Calculated properties

Q: What does GGA-PBEsol give for La<sub>2</sub>Sc<sub>2</sub>Ge<sub>2</sub>N (I4/mmm, tetragonal)?
A: The E<sub>f</sub> is -1.24 eV atom⁻¹.

Q: What does PET-OMat-S (machine-learned potential) give for Y<sub>2</sub>ScIn<sub>3</sub>Se<sub>6</sub> (C2/m, monoclinic)?
A: The E<sub>f</sub> is -1.28 eV atom⁻¹.

Task: estimate the rVV10 result for In<sub>4</sub>GaAs<sub>2</sub>Sb<sub>3</sub> (Imm2, orthorhombic) (remark: doubtful: it includes the strain energy of another functional's geometry).
Answer: E<sub>f</sub> -0.09 eV atom⁻¹

Q: What does PET-OMat-S (machine-learned potential) give for CuZnBi (F-43m, cubic)?
A: The E<sub>f</sub> is 0.12 eV atom⁻¹.